Simulation summary

The Na interstitial at a 3SSF(5,3) on (0001) in silicon carbide in P6₃mc (4H polytype, Zhdanov notation read towards the Si face, charge state +1) was studied in r2SCAN (VASP), where its Bader charge of Na (on the lowest site in or beside the fault) equals 0.7 e, its shortest Na-C distance (on the lowest site in or beside the fault) equals 2.087 Å, its Bader charge of Na (far from the fault) equals 0.7 e and its shortest Na-C distance (far from the fault) equals 2.087 Å.
an interstitial Na impurity in hydrogenated silicon carbonitride dielectric (amorphous SiCN:H, [H] = 21 at.%) (in charge state +1, mean value across supercells) was studied in r2SCAN (remark: the glass is a bond-switching model), where its Bader charge of Na (at the transition state of migration) equals 0.85 e, its net spin moment (at the transition state of migration) equals 0 μB, its distance from Na to its nearest atom (at the transition state of migration) equals 1.89 Å and its strain energy of the glass (at the transition state of migration) equals 0.37 eV.
Within r2SCAN, an extra Na atom in amorphous MgSiO3 (charge +1, mean over cells) (remark: a learned potential made the glass) is found to have a Bader charge of Na (at the transition state of migration) of 0.88 e, a net spin moment (at the transition state of migration) of 0 μB, a distance from Na to its nearest atom (at the transition state of migration) of 2.09 Å and a strain energy of the glass (at the transition state of migration) of 1.33 eV.
an Na atom dissolved interstitially in amorphous AlN (in charge state +1, mean value across supercells) was studied in r2SCAN (remark: a learned potential made the glass), where its Bader charge of Na (at the transition state of migration) equals 0.79 e, its net spin moment (at the transition state of migration) equals 0 μB, its distance from Na to its nearest atom (at the transition state of migration) equals 2.08 Å and its strain energy of the glass (at the transition state of migration) equals 2.33 eV.
Na diffusion via vacancies in iridium in Fm3̄m (Ir-site substitutional–vacancy pair, vacancy also on the Ir site) was studied in r2SCAN, where its Bader charge of Na (in the lowest state) equals 0.77 e, its magnetic moment of Na (in the lowest state) equals 0.0 μB, its relaxation volume (in the lowest state) equals -3.0 Å³ and its shortest Na-Ir distance (in the lowest state) equals 2.68 Å.
Within r2SCAN, Na diffusion via vacancies in copper dialuminide in I4/mcm (Al-site substitutional–vacancy pair, vacancy also on the Al site) is found to have a Bader charge of Na (at the transition state) of 0.76 e, a magnetic moment of Na (at the transition state) of 0.0 μB, a relaxation volume (at the transition state) of 2.6 Å³, a shortest Na-Cu distance (at the transition state) of 2.71 Å and a shortest Na-Al distance (at the transition state) of 2.94 Å.
Within r2SCAN, Na diffusing interstitially in tungsten carbide in P6̄m2 is found to have a Bader charge of Na (in the lowest state) of 0.65 e, a magnetic moment of Na (in the lowest state) of 0.0 μB, a relaxation volume (in the lowest state) of 13.6 Å³, a shortest Na-C distance (in the lowest state) of 1.90 Å and a shortest Na-W distance (in the lowest state) of 2.32 Å.
Within r2SCAN, Na interstitial in hydrogenated amorphous silicon nitride (a-SiN:H, 20 at.% H) (in charge state +1, mean value across supercells) (remark: the glass is a bond-switching model; the guest binds to a flaw of the glass in some cells) is found to have a Bader charge of Na (at the start of migration) of 0.89 e, a net spin moment (at the start of migration) of 0 μB, a distance from Na to its nearest atom (at the start of migration) of 2.38 Å and a strain energy of the glass (at the start of migration) of 0.44 eV.
Within r2SCAN, an Na atom dissolved interstitially in amorphous CaMgSi₂O₆ (in charge state 0, mean value across supercells) (remark: a learned potential made the glass; charge or spin leaves the guest in some cells) is found to have a Bader charge of Na (at the start of migration) of 0.88 e, a net spin moment (at the start of migration) of 1 μB, a distance from Na to its nearest atom (at the start of migration) of 2.25 Å and a strain energy of the glass (at the start of migration) of 2.65 eV.
Within r2SCAN, Na interstitial in carbon-doped oxide (SiCOH) with CH3:Si = 2:3 (in charge state 0, mean value across supercells) (remark: the glass is a bond-switching model; charge or spin leaves the guest in some cells) is found to have a Bader charge of Na (at the transition state of migration) of 0.60 e, a net spin moment (at the transition state of migration) of 1 μB, a distance from Na to its nearest atom (at the transition state of migration) of 2.45 Å and a strain energy of the glass (at the transition state of migration) of 0.24 eV.
Within r2SCAN, a single Na interstitial in a-C:H with 36% H content (in charge state +1, mean value across supercells) (remark: the glass is a bond-switching model) is found to have a Bader charge of Na (at the transition state of migration) of 0.89 e, a net spin moment (at the transition state of migration) of 0 μB, a distance from Na to its nearest atom (at the transition state of migration) of 2.02 Å and a strain energy of the glass (at the transition state of migration) of 0.26 eV.
Within r2SCAN, a Na_Zn-Si_Zn pair in zinc oxide (charge +1, atom: Na with 4 O at 2.16 to 2.26 Å, part of the defect) is found to have a Bader charge of Na (ground state) of 0.85 e.
single Na atom on unsupported 1H-phase TaS₂ monolayer with one substitutional O at an upper-face S site (adatom site after deposition from below) was studied in rev-vdW-DF2, where its Bader charge of Na equals 0.89 e, its Hirshfeld moment of Na equals 0.00 μB, its net spin moment equals 0 μB and its shortest Na-S distance equals 2.73 Å.
an extra Na atom in organosilicate glass (SiCOH) with one methyl group to each Si (charge 0, mean over cells) was studied in r2SCAN (remark: the glass is a bond-switching model; charge or spin leaves the guest in some cells), where its Bader charge of Na (at the transition state of migration) equals 0.51 e, its net spin moment (at the transition state of migration) equals 1 μB, its distance from Na to its nearest atom (at the transition state of migration) equals 2.48 Å and its strain energy of the glass (at the transition state of migration) equals 0.25 eV.
Within r2SCAN+rVV10, one Na atom on free-standing monolayer 1H-MoS2 with a 21.8° tilt boundary of pentagons and heptagons, with Mo-Mo bonds (where it lands) is found to have a Bader charge of Na of 0.90 e, a Hirshfeld moment of Na of 0.00 μB, a net spin moment of 1 μB, a shortest Na-S distance of 2.83 Å and a shortest Na-Mo distance of 3.30 Å.
Within r2SCAN, interstitial Na in OH-containing a-SiO₂ at one OH group per six Si (q = +1, average of the lowest-energy sites of the cells) (remark: the glass is a bond-switching model) is found to have a Bader charge of Na of 0.91 e and a net spin moment of 0 μB.
an added sodium atom in amorphous SiO₂ of normal density made by bond switching (q = 0, average of the lowest-energy sites of the cells) was studied in r2SCAN (remark: the glass is a bond-switching model; charge or spin leaves the guest in some cells), where its Bader charge of Na equals 0.70 e and its net spin moment equals 1 μB.
Within r2SCAN, Na diffusing interstitially in TiAlN₂ in I4₁/amd (alloy with ordered site occupancies) is found to have a Bader charge of Na (in the lowest state) of 0.78 e, a magnetic moment of Na (in the lowest state) of 0.0 μB, a relaxation volume (in the lowest state) of 21.4 Å³, a shortest Na-N distance (in the lowest state) of 2.03 Å, a shortest Na-Al distance (in the lowest state) of 2.07 Å and a shortest Na-Ti distance (in the lowest state) of 2.63 Å.
an Na atom dissolved interstitially in amorphous TiN (initial guess: largest voids, structure relaxed, mean across sites) was studied in r2SCAN (remark: a learned potential made the glass), where its Bader charge of Na (at rest) equals 0.80 e, its Bader volume of Na (at rest) equals 6.9 Å³, its magnetic moment of Na (at rest) equals 0.0 μB and its distance from Na to its nearest atom (at rest) equals 2.15 Å.
Na on Zr's site in ZrN in Fm-3m was studied in r2SCAN, where its Bader charge of Na equals 0.82 e, its magnetic moment of Na equals 0.0 μB, its relaxation volume equals -0.2 Å³ and its shortest Na-N distance equals 2.36 Å.
an Na atom dissolved interstitially in amorphous Zr₂Al₂O₇ (in charge state +1, mean value across supercells) was studied in r2SCAN (remark: a learned potential made the glass), where its Bader charge of Na (at the start of migration) equals 0.86 e, its net spin moment (at the start of migration) equals 0 μB, its distance from Na to its nearest atom (at the start of migration) equals 2.12 Å and its strain energy of the glass (at the start of migration) equals 0.96 eV.
Within r2SCAN, interstitial Na at the inversion domain boundary of the type IDB* on (10-10) in GaN in P63mc (charge +1) is found to have a Bader charge of Na (on the lowest site in the fault) of 0.80 e, a distance from Na to its nearest atom (on the lowest site in the fault) of 2.171 Å, a Bader charge of Na (far from the fault) of 0.79 e and a distance from Na to its nearest atom (far from the fault) of 2.131 Å.
Within r2SCAN, one Na interstitial in carbon-doped oxide (SiCOH) with one in four bridges being CH₂ (in charge state +1, mean value across supercells) (remark: the glass is a bond-switching model) is found to have a Bader charge of Na (at the start of migration) of 0.92 e, a net spin moment (at the start of migration) of 0 μB, a distance from Na to its nearest atom (at the start of migration) of 2.41 Å and a strain energy of the glass (at the start of migration) of 0.36 eV.
Within r2SCAN+rVV10, one Na atom on a free-standing trigonal-prismatic (1H) WSe₂ monolayer missing two adjacent Se atoms from its upper face (adatom site after deposition from below) is found to have a Bader charge of Na of 0.89 e, a Hirshfeld moment of Na of 0.00 μB, a net spin moment of 1 μB and a shortest Na-Se distance of 2.84 Å.
an Na atom dissolved interstitially in amorphous TeO₂ (in charge state +1, mean value across supercells) was studied in r2SCAN (remark: a learned potential made the glass), where its Bader charge of Na (at the start of migration) equals 0.89 e, its net spin moment (at the start of migration) equals 0 μB, its distance from Na to its nearest atom (at the start of migration) equals 2.25 Å and its strain energy of the glass (at the start of migration) equals 0.60 eV.
Within r2SCAN+rVV10, Na adatom on freestanding pristine h-BN monolayer, biaxially stretched by 2% (at its adsorption site) is found to have a Bader charge of Na of 0.11 e, a Hirshfeld moment of Na of 0.83 μB, a net spin moment of 1 μB, a shortest Na-B distance of 3.85 Å and a shortest Na-N distance of 3.86 Å.
Interstitial Na atom at a coherent twin interface on the (111) plane of silicon in Fd3̄m (charge state +1) was studied in r2SCAN (VASP), where its Bader charge of Na (on the lowest site in the fault) equals 0.8 e, its shortest Na-Si distance (on the lowest site in the fault) equals 2.629 Å, its Bader charge of Na (far from the fault) equals 0.8 e and its shortest Na-Si distance (far from the fault) equals 2.502 Å.
an Na atom dissolved interstitially in amorphous Y₂Si₂O₇ (in charge state +1, mean value across supercells) was studied in r2SCAN (remark: a learned potential made the glass), where its Bader charge of Na (at the transition state of migration) equals 0.87 e, its net spin moment (at the transition state of migration) equals 0 μB, its distance from Na to its nearest atom (at the transition state of migration) equals 2.07 Å and its strain energy of the glass (at the transition state of migration) equals 1.94 eV.
Within r2SCAN (VASP), Na in an interstitial site at the intrinsic (111) stacking fault in gallium arsenide in F4̄3m (charge state +1) is found to have a Bader charge of Na (on the lowest site in the fault) of 0.8 e, a shortest Na-Ga distance (on the lowest site in the fault) of 2.737 Å, a Bader charge of Na (far from the fault) of 0.8 e and a shortest Na-Ga distance (far from the fault) of 2.642 Å.
an Na atom dissolved interstitially in amorphous W₂N (initial guess: largest voids, structure relaxed, mean across sites) was studied in r2SCAN (remark: a learned potential made the glass), where its Bader charge of Na (at the easiest hop's saddle) equals 0.80 e, its Bader volume of Na (at the easiest hop's saddle) equals 6.4 Å³, its magnetic moment of Na (at the easiest hop's saddle) equals 0.0 μB and its distance from Na to its nearest atom (at the easiest hop's saddle) equals 2.10 Å.
Within r2SCAN, an extra Na atom in amorphous TaN (relaxed from the largest voids, mean over sites) (remark: a learned potential made the glass) is found to have a Bader charge of Na (at rest) of 0.81 e, a Bader volume of Na (at rest) of 6.9 Å³, a magnetic moment of Na (at rest) of 0.0 μB and a distance from Na to its nearest atom (at rest) of 2.24 Å.
Na migration by the vacancy mechanism in Cu in Fm-3m (on Cu's site, paired with a vacancy of Cu) was studied in r2SCAN, where its Bader charge of Na (in the lowest state) equals 0.75 e, its magnetic moment of Na (in the lowest state) equals 0.0 μB, its relaxation volume (in the lowest state) equals 4.2 Å³ and its shortest Na-Cu distance (in the lowest state) equals 2.52 Å.